DFT results

## Sr3PtN2S2 (P1, triclinic)
r2SCAN results
magnetic moment per atom: 0.00 Bohr magnetons per atom

## CuCdO2 (P4/mmm, tetragonal)
r²SCAN+U results
magnetic moment per atom: 0.00 Bohr magnetons per atom

## CrAgAl2 (P-3m1)
r2SCAN results
remark: the magnetic order is undecided
magnetic moment per atom: 0.00 Bohr magnetons per atom

## Mo6Co5Si7 (Ama2, orthorhombic)
r2SCAN results
magnetic moment per atom: 0.00 Bohr magnetons per atom

## Pt2Ga2Te5 (Pm)
r²SCAN+rVV10 results
magnetic moment per atom: 0.00 Bohr magnetons per atom

## Rh(BF4)F2 (P-1, triclinic)
r²SCAN+rVV10 results
magnetic moment per atom: 0.00 Bohr magnetons per atom

## RbInGeCl6 (P21, monoclinic)
r2SCAN results
magnetic moment per atom: 0.00 Bohr magnetons per atom

## CaFe3Ti4O12 (Im-3, cubic)
r²SCAN+U results
remark: the magnetic order is undecided
magnetic moment per atom: 0.60 Bohr magnetons per atom